formula	system	method	remark	result
TS for inward diffusion of S at Si-terminated ZrSi2(021)	axes c < a < b, 1.6 S atoms/nm², between its most stable site up to 2.58 Å deep and that 2.58 to 5.16 Å deep	rev-vdW-DF2	the saddle leads to a state with a displaced host atom	vibrational frequency of S in the fixed host (lower of two modes across the path) 198 cm⁻¹; vibrational frequency of S in the fixed host (higher of two modes across the path) 288 cm⁻¹
TS for inward diffusion of S at Si-terminated IrSi(011)	b < a < c, 1.3×10¹⁴ S atoms/cm², between the most stable surface site and the most stable subsurface site ≤ 2.15 Å deep	rev-vdW-DF2	a whole plane shifted sideways, so it may depend on the slab's size; the saddle leads to a state with a displaced host atom	vibrational frequency of S in the fixed host (lower of two modes across the path) 315 cm⁻¹; vibrational frequency of S in the fixed host (higher of two modes across the path) 350 cm⁻¹
S absorbed interstitially just under the Al-terminated Al3Ti(110) surface	1.4 S/nm², most stable site at a depth of 2.15–5 Å	rev-vdW-DF2	metastable, as a structure with a displaced host atom lies over 1 eV lower	vibrational frequency of S in the fixed host (lowest of three modes) 231 cm⁻¹; vibrational frequency of S in the fixed host (middle of three modes) 348 cm⁻¹; vibrational frequency of S in the fixed host (highest of three modes) 477 cm⁻¹
transition-state structure for S diffusing into the Ti(0001) slab	1.9 sulfur atoms nm⁻², on the path linking the energetically preferred shallow (≤ 2.15 Å) and deeper (2.15–4.3 Å) subsurface positions	rev-vdW-DF2	magnetic, but relaxed without spin	vibrational frequency of S in the fixed host (lower of two modes across the path) 379 cm⁻¹; vibrational frequency of S in the fixed host (higher of two modes across the path) 420 cm⁻¹